rev-vdW-DF2 run on CH3CH(CH3)NCCH2* → CH3C(CH3)NCCH2* + H* on Ni/Si-terminated NiSi(111) (remark: not checked against measurements) finished: reaction energy (each species adsorbed separately) = 0.06 eV
rev-vdW-DF2 run on dissociation of adsorbed SiBr2I into adsorbed SiBrI and adsorbed Br on the Si-terminated (021) surface of C49-TiSi2 (indexed with a < c < b) (remark: not checked against measurements; the surface itself rearranges; a bond is so stretched that an adsorbate may be little more than its pieces) finished: reaction energy (each species adsorbed separately) = -0.53 eV
HSE06-D3(BJ)//r2SCAN+rVV10 run on NH2/NH-terminated amorphous Si3N4 (4.3 NH2/nm², 4.3 NH/nm²), reaction N-H* + TiBr4 → N-TiBr3* + HBr, 1.16 nm² periodic slab model (remark: not checked against measurements; its edge-sharing tetrahedra may be unusually reactive; one patch of a glass that a learned potential made; the slab has a lower form) finished: reaction energy (from the separated reactants to the separated products) = -0.68 eV
r2SCAN+rVV10//rev-vdW-DF2 run on Al(CH3)2ClI(ads) → Al(CH3)ClI(ads) + CH3(ads) on γ-TiAl(110) with Al termination (remark: this method puts whole depositions too far uphill; the slab's lower magnetic state isn't used) finished: reaction energy (each species adsorbed separately) = -0.25 eV
optB88-vdW//rev-vdW-DF2 run on surface reaction CH3N(CH2)NH2_ads → CH2N(CH2)NH2_ads + H_ads on single-crystal Ir(111) (remark: not checked against measurements) finished: reaction energy (each species adsorbed separately) = -0.20 eV
r2SCAN+rVV10//rev-vdW-DF2 run on SiClI* → SiCl* + I* on Si-terminated TiSi(210) (b < c < a) (remark: not checked against measurements) finished: reaction energy (each species adsorbed separately) = 0.12 eV
RPBE//rev-vdW-DF2 run on c-[CH(O)CH2CH2CHCHCH2CH2CH]* + O* → c-[CCH2CH2CH(O)CHCH2CH2CH]* + OH* on Rh(111) (remark: not checked against measurements) finished: reaction energy (each species adsorbed separately) = 0.05 eV
r2SCAN+rVV10//rev-vdW-DF2 run on conversion of adsorbed CH2 and adsorbed oxygen into adsorbed CH and adsorbed OH on Pt(111) (remark: not checked against measurements) finished: reaction energy (each species adsorbed separately) = -0.62 eV
r2SCAN+rVV10//rev-vdW-DF2 run on the reaction CH2CN* + O* → CHCN* + OH* on W(110) (remark: not checked against measurements) finished: reaction energy (each species adsorbed separately) = 0.96 eV
HSE06-D3(BJ)//r2SCAN+rVV10 run on a-TiO2 slab with 4.1 surface OH per nm², reaction Ru(acac)3 → Ru(acac)2* + acac* (Ru(acac)3 = tris(acetylacetonato)ruthenium), 1.46 nm² periodic slab model (remark: not checked against measurements; one patch of a glass that a learned potential made) finished: reaction energy (from the separated reactants to the adsorbed products) = -1.10 eV
rev-vdW-DF2//r2SCAN+rVV10 run on pristine (100) surface of TiN, reaction [C2H5S]* + Ru(tmm)(CO)3 → [C2H5S]Ru(tmm)(CO)2* + CO (Ru(tmm)(CO)3 = tricarbonyl(trimethylenemethane)ruthenium) at a full inhibitor layer of ethanethiol (bound by EtSH → C2H5S* + ½ H2; 5.0 per nm²), less one molecule per cell,, 1.78 nm² periodic slab model (remark: not checked against measurements) finished: reaction energy (from the separated reactants to the adsorbed products) = 0.62 eV
HSE06-D3(BJ)//r2SCAN+rVV10 run on amorphous HfO2 with 6.7 OH per nm², reaction MoCl5 → MoCl4* + Cl* at a full inhibitor layer of acetic acid (bound by AcOH + OH* → C2H3O2* + H2O; 6.7 per nm²), less one molecule per cell,, 1.19 nm² cell (remark: not checked against measurements; one patch of a glass that a learned potential made; other bonds change too) finished: reaction energy (from the separated reactants to the adsorbed products) = 0.36 eV
rev-vdW-DF2 run on the reaction Mo(CH2CHCH2)Cp(CO)2* + H* → Mo(CH2CHCH2)(CO)2* + CpH* on Mo(110) (remark: this method puts whole depositions too far uphill) finished: reaction energy (each species adsorbed separately) = 0.12 eV
r2SCAN+rVV10//rev-vdW-DF2 run on *BHN(C(CH3)(NCH(CH3)2))(CH(CH3)2) → *iPr-amd + *BH step on copper (111), iPr-amd: N,N'-diisopropylacetamidinate (remark: not checked against measurements) finished: reaction energy (each species adsorbed separately) = 0.97 eV
rev-vdW-DF2//r2SCAN+rVV10 run on hydroxylated m-ZrO2(-111) with 4.5 bridging OH/nm², reaction O-H* + MoO2Cl2 → O-MoO2Cl* + HCl at a full inhibitor layer of trimethoxy(propyl)silane (bound by Si(nPr)(OMe)3 + H* → SiC5H13O2* + CH4O; 2.3 per nm²), less one molecule per cell,, 1.33 nm² periodic slab model (remark: not checked against measurements) finished: reaction energy (from the separated reactants to the adsorbed products) = -2.04 eV, reaction energy (from the separated reactants to the separated products) = -1.59 eV
HSE06-D3(BJ)//r2SCAN+rVV10 run on GaN(0001), with three F for every four top Ga atoms, etch step *GaF2 + *N + HF(g) + HF(g) → *GaF2-F + *N-H + HF(g) (HF splitting its H-F bond over GaF2 and N, with a second HF as the proton's relay), in-plane supercell area: 1.05 nm2 (remark: not checked against measurements; other bonds change too; the polar slab has an unscreened field; the product isn't quite the equation's) finished: reaction energy (from the separated reactants to the separated products) = -0.26 eV, reaction energy (from the separated reactants to the adsorbed products, before desorption) = -0.56 eV, desorption energy of the gaseous product = 0.31 eV
optB88-vdW//rev-vdW-DF2 run on Mo(NH2)(OH)(ad) → Mo(H2O)(NH)(ad) step on the Mo/N termination of β-Mo2N(001) (remark: this method puts whole depositions too far uphill; the program warned about an electronic state) finished: reaction energy (each species adsorbed separately) = 1.60 eV
optB88-vdW//rev-vdW-DF2 run on reaction Ru(cymene)(chd)* → Ru(cyclo[C(C(CH3)2)CHCHC(CH3)CHCH])(chd)* + H* on Ru(0001), chd: 1,3-cyclohexadiene, cymene: p-cymene (remark: this method puts whole depositions too far uphill; a bond is so stretched that an adsorbate may be little more than its pieces) finished: reaction energy (each species adsorbed separately) = -2.16 eV
rev-vdW-DF2//r2SCAN+rVV10 run on amorphous Al2O3 with 7.2 OH per nm², reaction MoCl5 → MoCl4* + Cl* at a full inhibitor layer of dichlorodimethylsilane (bound by SiMe2Cl2 + H* → SiC2H6Cl* + HCl; 3.6 per nm²), less one molecule per cell,, 1.11 nm² cell (remark: not checked against measurements; in the adsorbed product the ligand only bridges to the surface; one patch of a glass that a learned potential made; the slab has a lower form) finished: reaction energy (from the separated reactants to the adsorbed products) = 0.05 eV
r2SCAN on r2SCAN+rVV10 geometries run on amorphous phase of HfSiO4, reaction Hf-O + HCl → Hf-Cl + H-O of one molecule with one Hf-O bond, at one 1.99 Å bond selected for a low transition-state energy, attacked Hf coordinated by 5 O, leaving O by 1 Si and 1 Hf, Hf–O–Si angle 109° (remark: the same calculation in r2SCAN+rVV10 missed its lab check on reaction energies; a learned potential made the glass; other bonds change too; the search is unsure in glasses with a metal; the attacked bond doesn't fully break) finished: reaction energy (from the free gas and the empty glass, negative if favourable) = -0.48 eV
r2SCAN+rVV10//rev-vdW-DF2 run on AlO(ads) → Al(ads) + O(ads) on RuAl(100) (Al termination) (remark: this method puts whole depositions too far uphill) finished: reaction energy (each species adsorbed separately) = 0.97 eV
optB88-vdW//rev-vdW-DF2 run on *SiCl3N(CH3)2 → *N(CH3)2 + *SiCl3 on the Si-terminated (112) facet of tetragonal-phase MoSi2 (remark: not checked against measurements) finished: reaction energy (each species adsorbed separately) = -0.87 eV
RPBE//r2SCAN+rVV10 run on hydroxylated tetragonal SrTiO3(001), SrO-ended, with 3.3 OH that bridge two Sr and 3.3 lattice OH per nm², etch step *Sr + *OH + HBr(g) → *Sr-Br + H2O(g) (HBr turning OH into H2O, with its Br going to Sr), 1.21 nm² cell (remark: not checked against measurements; the surface is metastable, as it has a lower form) finished: reaction energy (from the separated reactants to the separated products) = -1.16 eV, reaction energy (from the separated reactants to the adsorbed products, before desorption) = -1.45 eV, desorption energy of the gaseous product = 0.29 eV
r2SCAN+rVV10 run on Si27C18O45H54 model of organosilicate glass (SiCOH) with a methyl-to-silicon ratio of 2:3, reaction Si-CH3 + NH3 → Si-NH2 + CH4 of one molecule with one Si-CH3 bond, search over bonds of this kind, lowest result (remark: this method missed its lab check on reaction energies; the glass is a bond-switching model) finished: reaction energy (from the free gas and the empty glass, with the by-product removed to the gas, negative if favourable) = -0.81 eV
optB88-vdW//rev-vdW-DF2 run on AlFI* → AlF* + I* on Al/Ni-terminated NiAl(110) (remark: this method puts whole depositions too far uphill) finished: reaction energy (each species adsorbed separately) = 0.06 eV
r2SCAN+rVV10//rev-vdW-DF2 run on the reaction CH3CH* → CH3C* + H* on Co/Si-terminated CoSi2(110) (remark: not checked against measurements) finished: reaction energy (each species adsorbed separately) = 0.20 eV
RPBE//rev-vdW-DF2 run on AlH3(N(CH3)3)(a) → AlH2(N(CH3)3)(a) + H(a) on Al3Ti (110) with Al termination (remark: this method puts whole depositions too far uphill) finished: reaction energy (each species adsorbed separately) = -0.11 eV
r2SCAN+rVV10 run on a-SiBCN containing 8 at.% H (Si28B24N54C8H10 cell), reaction B-C + H2 → B-H + H-C of one molecule with one B-C bond, scissile bond 1.72 Å, one site picked for a low-lying TS, B reaction center bound to 1 N and 2 C, departing C bound to 4 B at 87°, 109° and 119° from the scissile bond (remark: this method missed its lab check on reaction energies; the glass is a bond-switching model; this glass's gap and easiest reactions may be those of defects) finished: reaction energy (from the free gas and the empty glass, negative if favourable) = -0.96 eV
r2SCAN+rVV10//rev-vdW-DF2 run on Ta(CH3O)3(ads) → Ta(CH3O)2(ads) + CH3O(ads) on ε-TaN(10-11) (N termination) (remark: this method puts whole depositions too far uphill) finished: reaction energy (each species adsorbed separately) = -0.50 eV
rev-vdW-DF2 run on breakdown of CH3CH(CH3)NC(CH3)NC(CH)CH3 already adsorbed on Co/Si-terminated CoSi(100) into CH3CH(CH3)NC(CH3)N* and CH3CCH* (remark: not checked against measurements) finished: reaction energy (each species adsorbed separately) = 0.01 eV
RPBE//rev-vdW-DF2 run on the reaction H2O* → OH* + H* on Ni-terminated δ-Ni2Si(100) (axes b < a < c) (remark: not checked against measurements) finished: reaction energy (each species adsorbed separately) = -0.11 eV
optB88-vdW//rev-vdW-DF2 run on the reaction CHC* → C2* + H* on Si-terminated Mo3Si(110) (remark: not checked against measurements) finished: reaction energy (each species adsorbed separately) = 0.56 eV